Simulation summary

| Crystal | Symmetry | System | Functional | Remark | Result |
|---|---|---|---|---|---|
| β-Si3N4 | P63/m | C on Si's site next to a vacancy of Si, charge -4, C1 symmetry, local vibrational mode: the 2nd highest of 2 found about its light atoms, in a phonon gap | r2SCAN | the structure may be metastable in r2SCAN; further local modes may be missing; may lie within the host's longitudinal optical band | share of the mode's kinetic energy (on the defect's C) 0.37; share of the mode's kinetic energy (on an N 1.49 Å from the defect's C) 0.11; share of the mode's kinetic energy (on a nearby Si, the higher in share of 2 such) 0.09; share of the mode's kinetic energy (on a nearby Si, the lower in share of 2 such) 0.08; share of the mode's kinetic energy (on an N 1.50 Å from the defect's C) 0.06; share of the mode's kinetic energy (on an N 1.25 Å from the defect's C) 0.05 |
| zinc blende Ge0.5Si0.5 | - | ruthenium replacing germanium (RuGe), ordered model, neutral | r2SCAN + T-matrix and Boltzmann transport | this method missed its lab check; the real, disordered material conducts heat much less well | threshold defect concentration (lowering the lattice thermal conductivity at 300 K by 10%) 1.7e+19 cm⁻³; threshold defect concentration (lowering the lattice thermal conductivity at 300 K by 50%) 2.5e+20 cm⁻³ |
| gas-phase ion-pair formation e⁻ + ScCl2(NHMe) → ScCl(NHMe)⁺ + Cl⁻ + e⁻ | - | - | CCSD(T)//ωB97X-D3(BJ) | not checked against measurements | thermochemical threshold energy at 0 K 8.13 eV |
| the gas-phase ion-pair formation e⁻ + C2F5CH2OH → CF3CF2CH2⁺ (rearranged) + OH⁻ + e⁻ | - | parent molecule: 2,2,3,3,3-pentafluoro-1-propanol | B2GP-PLYP-D3(BJ)//ωB97X-D3(BJ) | not checked against measurements | thermochemical threshold energy at 0 K 10.30 eV |
| sinoite (Si2ON2) | - | cadmium replacing silicon (CdSi), with the pure elements as reservoirs | r2SCAN with HSE06 band edges | not converged with the cell's size; not checked against measurements | formation energy with Fermi level in mid gap 6.46 eV; most stable charge with Fermi level in mid gap -2 e |
| the reaction CH3OH* → CH3* + OH* on Rh(211) | - | - | rev-vdW-DF2 | a lower path, on which other bonds change too, may exist | C-O distance in the transition state (breaking bond) 2.05 Å; magnitude of the transition state's imaginary frequency (rigid slab) 521 cm-1; net Bader charge on the adsorbate in the transition state -0.18 e; zero-point correction to the forward barrier -0.14 eV |
| Si(100)-(2×1):H with one H per dimer atom | - | reaction Si-H* + HfCp2Me2 → Si-Hf(C5H5)2Me* + CH4 (HfCp2Me2 = bis(cyclopentadienyl)dimethylhafnium), 1.18 nm² cell, gas at 10 Pa | transition-state theory on optB88-vdW//r2SCAN+rVV10 | not checked against measurements | Arrhenius activation energy of desorption of the gaseous product (250 °C) 0.15 eV; log10 of the rate constant of desorption of the gaseous product in s⁻¹ (250 °C) 11.1 |
| SiO2 (amorphous, surface OH: 4.1 nm⁻²) | - | band of the Si-O stretch of OH bonded to Si (mixed with the motion of the slab's own bonds; the lower in wavenumber of 2 such; one mode per cell) at the reacting site before the step O-H* + SiHCl3 → O-SiHCl2* + HCl, 1.5 nm² cell | r2SCAN+rVV10 | one small patch, and a learned potential made the glass; less sure, as it couples to atoms that were held | share of the named motion in the band 60 % |
| amorphous indium gallium zinc oxide with an atomic ratio of In:Ga:Zn = 3:1:2 | - | O atom (bonded to 3 In and 1 Zn; 2.86 Å from the defect) at an O vacancy (charge 0; the missing O was bonded to 2 In and 2 Zn; nearest metals Zn at 1.7 Å, In at 2.0 Å, Zn at 2.3 Å, In at 2.5 Å and In at 3.2 Å) | HSE06 on r2SCAN geometries | such values missed their lab check; a learned potential made the glass; it may ionize in a larger cell | quadrupole coupling C_Q of ¹⁷O -1.89 MHz |
| SiO2 layer on Si0.75Ge0.25(110) strained to match silicon in-plane | - | Si dangling bond (backed by three Si, a centre of the Pb family) with added H near the interface, 0.8 Å into the Si0.75Ge0.25 from interface 2 | r2SCAN | one site in one model; a lower structure may be missing; the same calculation in HSE06 missed its lab check | passivation reaction energy (negative if exothermic) exchanging atoms with H2 molecules (Fermi level at mid-gap of Si0.75Ge0.25) -1.03 eV |
| alpha-AlF3 (01-12) slab with one surplus AlF3 formula unit on the surface | - | ligand transfer F* + TiCl4 → Cl* + TiFCl3, which hands Cl to the added Al atom (originally bonded to 5 F), 1.92 nm² cell | transition-state theory on RPBE//r2SCAN+rVV10 | r2SCAN+rVV10 missed its lab check on barriers; a higher saddle may lie on the way; a lower path may exist; the barrier may be largely the molecule's release from another site | log10 of the rate of crossing the barrier in s⁻¹ (from the gas at 1 Torr, per free site, 250 °C) -6.3; log10 of the rate of crossing the barrier in s⁻¹ (from the gas at 1 Torr, per free site, 350 °C) -5.1 |
| TiO2 (rutile phase, 8-f.u. supercell, 7 Ti replaced with Sn) | - | one quasi-random cell, stress-free | r2SCAN+rVV10 | not checked against measurements | energy relative to 0.125 rutile TiO2 + 0.875 rutile SnO2 39.0 meV per formula unit |
| H_i in a-In-Zn-O (In:Zn = 1:1) | - | 162-atom sample no. 5 | r2SCAN | a learned potential made the glass; not checked against measurements; the RPA puts such levels lower in energy | transition level below conduction band (+1/-1, between each charge's most stable site, counting only the hydride at -1) -1.22 eV |
| Mo(NH)F5_ads → MoF5_ads + NH_ads on Mo2N(001) (β phase, Mo/N surface termination) | - | - | harmonic transition-state theory on RPBE//rev-vdW-DF2 | - | log10 of the forward rate constant in s⁻¹ (200 °C) 4.5; log10 of the forward rate constant in s⁻¹ (300 °C) 5.8; log10 of the forward rate constant in s⁻¹ (400 °C) 6.7; log10 of the backward rate constant in s⁻¹ (300 °C, per site at unit coverages) -8.0 |
| La3HfBi5 | P63/mcm | r2SCAN structure | LAK + Boltzmann transport with a constant mean free path | not checked against measurements; without dispersion, so weakly bound layers or chains may lie too far apart | transverse orbital magnetoresistance Δρ/ρ (averaged over three axes, with field times mean free path at 100 T nm) 2.7 %; transverse orbital magnetoresistance Δρ/ρ (averaged over three axes, with field times mean free path at 1000 T nm) 44 %; longitudinal orbital magnetoresistance Δρ/ρ (averaged over three axes, with field times mean free path at 100 T nm) 1.9 %; longitudinal orbital magnetoresistance Δρ/ρ (averaged over three axes, with field times mean free path at 1000 T nm) 22 % |
| Cu2O(100) surface bearing 5.6 bridging OH groups per nm², representing the native oxide of copper | - | reaction O-H* + MoCp2H2 → O-MoH2(C5H5)* + CpH (with that O pulled off the surface; MoCp2H2 = bis(cyclopentadienyl)dihydridomolybdenum), 1.43 nm² cell, gas at 10 Pa | transition-state theory on HSE06-D3(BJ)//r2SCAN+rVV10 | r2SCAN+rVV10 missed its lab check on sticking probabilities; its electronic state is in doubt; other bonds change too; with estimated vibrations | log10 of the reverse rate constant in s⁻¹ (250 °C) 5.1 |
| gas-phase ion-pair formation e⁻ + Co(EtCp) → Co⁺ + EtCp⁻ + e⁻ | - | - | r2SCAN-D4//ωB97X-D3(BJ) | not checked against measurements | thermochemical threshold energy at 0 K 9.15 eV |
| F interstitial in amorphous In-Ga-Zn-O (In:Ga:Zn = 5:1:3) | - | at a site where it rests at charge -1 as a fluoride ion, with F bonded to In at 2.16 Å, In at 2.16 Å, In at 2.40 Å, Fermi level at the conduction band minimum, against ½F2 | DD-PBE0 | a learned potential made the glass; not checked against measurements; one site in one model; includes a lasting rearrangement of the glass | formation energy (charge -1) -2.92 eV |
| C at the Σ3 (110) twist grain boundary in bcc Mo | - | one solute atom per 0.84 nm² | PBEsol | only its sign in r2SCAN was checked against measurements | Rice-Wang change in the work of separation per solute atom (negative if embrittling) (solute at its most stable site on either fracture surface) -0.36 eV |
| gas-phase reaction SnEt → Sn + Et | - | - | a collision-limit estimate on CCSD(T)//PBE0-D3(BJ) | not checked against measurements; spin-orbit coupling is treated only roughly | log10 of an upper bound on the high-pressure rate constant in s⁻¹ (200 °C) -3.2; log10 of an upper bound on the high-pressure rate constant in s⁻¹ (300 °C) 0.1; log10 of an upper bound on the high-pressure rate constant in s⁻¹ (400 °C) 2.4 |
| InGaZnO4 | P2/m | Mg on Zn's site next to a vacancy of O, with its cations ordered, on the O site with 3 In + 1 Zn neighbours at a mean 2.12 Å, net spin 1 μB at charge +1 and 0 μB at charge 0, in a metastable form at charge 0 | HSE06 | one charge is never the lowest (negative U); the pair isn't bound at some charges; such barriers missed their lab check, and real ones can be far lower | classical capture barrier from the configuration-coordinate curves (electron capture at charge +1) 0.04 eV; Marcus capture barrier (electron capture at charge +1) 0.05 eV; classical capture barrier from the configuration-coordinate curves (hole capture at charge 0) 0.69 eV; Marcus capture barrier (hole capture at charge 0) 0.81 eV |
| a (110) superlattice of rutile TiO2 and SiO2 | - | 2 and 2 cation planes in turn, stress-free, space group Pma2, the ideal rutile cell's axes a ≤ b | PBEsol | not checked against measurements | lattice constant a 4.425 Å; lattice constant b 4.425 Å; lattice constant c 2.806 Å; volume per formula unit 27.47 Å³; largest deviation of a cell angle from 90° 0.3 degrees |
| dication [Au(C3H4N2)(OH)(H2O)2]²⁺ in water | - | square planar, singlet, ligand bound by 1 ring N, protonated at ring N; ligand, in any protonation state: imidazole | B3LYP-D4/C-PCM with no outer waters | - | O-H bond length of the most positive H 0.978 Å; zero-point energy 365.9 kJ/mol; coordination number of Au 4 |
| monoclinic P21/c Hf0.5Zr0.5O2 with 6.25% cation-site Be doping and 3.12% of O sites vacant for charge compensation | - | stress-free, one quasi-random Hf15Zr15Be2O62 cell | LDA | not checked against measurements | mean optical permittivity 4.94 |
| hydroxylated monoclinic HfO2(-111) surface (2.3 terminal OH/nm², 2.3 bridging OH/nm²) | - | C atom (in C4H11HfN2; bonded to 3 H and N; one of 3 alike) of the adsorbed product of the step O-Hf(NMe2)3* → O-Hf(NMe2)(NMeCH2)* + HNMe2 (earlier: Hf(NMe2)4 binds at O-H and loses NMe2 as HNMe2), coverage 0.76 per nm² | HSE06 ΔSCF on r2SCAN+rVV10 geometries | its lab check passed, but had no case like this; the product may have lower forms | core-level C 1s binding energy (from the vacuum level of the adsorbate-free surface, calibrated to one measured line) 290.61 eV |
| initially bare MgO(100) with 2.8 O per nm² removed and 2 Cl put in place of each | - | reaction O(surface) + 2 HCl(g) → 2 Cl(surface) + H2O(g), 1.41 nm² cell | r2SCAN+rVV10 | not checked against measurements; a rebuilt layer, which a real surface needn't reach | mean reaction energy (from zero up to this coverage) -1.21 eV; mean reaction energy (from 0.7 per nm² up to this coverage) -1.32 eV |
| H interstitial in a TiN(001)/monoclinic HfO2(010)/TiN(001) stack | - | 3.1 Å inside the electrode from interface 1, 9.4×10¹³ per cm² | LAK | one site in one model; only its sign was checked against measurements | shift of the electron barrier (positive if the effective work function rises) 0.02 eV |
| 4H-SiC | P63mc | oxygen–vacancy complex (OC–VC), in the lowest form on its migration path | PBEsol | a rival form or path lies close; not checked against measurements | relaxation volume (charge 0) -2.1 Å³ |
| O at the coincidence heterointerface of Cu(111) on Si-terminated 3C-SiC(111) | - | one solute atom per 0.72 nm², matched at 13:9 surface cells, rotated by 13.9°, SiC strained by -1.4% and -1.4% | r2SCAN | this method missed its lab check; an idealized interface, with no sites tried inside the SiC; the conductor would break within itself first; includes a transfer of charge that parted faces wouldn't have | Rice-Wang change in the work of separation per solute atom (negative if embrittling) (solute on the SiC fracture surface) -1.45 eV; change in the work of separation per area (solute on the SiC fracture surface) -0.32 J/m² |
| reaction RuH2(PF3)4(g) + 1/2 [AlCl3]2(g) + 1/2 H2(g) → RuAl(s) + 4 PF3(g) + 3 HCl(g) | - | - | RPBE//rev-vdW-DF2 | this method missed its lab check, putting depositions too far uphill | electronic reaction energy 3.75 eV; reaction free energy with each gas at 1 bar (200 °C) -0.14 eV; reaction free energy with each gas at 1 bar (300 °C) -0.88 eV; reaction free energy with each gas at 1 bar (400 °C) -1.62 eV |
| HF-modified α-Al2O3(0001) (7.3 molecules/nm² adsorbed on the bare surface) | - | 1.37 nm² cell | HSE06//r2SCAN+rVV10 | a rebuilt layer, which a real surface needn't reach | shift of the vacuum level from the unmodified surface (against the potential deep in the slab) 1.57 eV |
| SiN:H (amorphous, H content 20 at.%, model Si44N62H26) | - | reaction Si-H + H2S → Si-SH + H2 of one molecule with one Si-H bond, at one 1.48 Å bond picked for a low product, with the attacked Si bonded to 1 H and 3 N, and the leaving H to 1 Si | r2SCAN+rVV10 | this method missed its lab check on reaction energies; the glass is a bond-switching model | free energy of reaction (each gas at 1 bar, with the by-product removed to the gas, 25 °C) -0.89 eV; free energy of reaction (each gas at 1 bar, with the by-product removed to the gas, 400 °C) -0.77 eV; free energy of reaction (each gas at 1 bar, with the by-product removed to the gas, 900 °C) -0.67 eV |